TiSi (Pnma), interstitial P, most stable site, P next to 4 Ti and 4 Si by r2SCAN → minimum P-Ti distance 2.27 Å, minimum P-Si distance 2.41 Å, shortest distance from P to any Ti site of the undistorted host lattice 1.97 Å